DFT results

r2SCAN+rVV10 predicts that Na₂CdSe₂ [Cmc2₁, orthorhombic] has a 1/ε∞ − 1/ε_0 entering the cooling rate of 0.1067.

r²SCAN predicts that KGeAs [P6₃mc, hexagonal] has a 1/ε∞ − 1/ε_0 entering the cooling rate of 0.0231.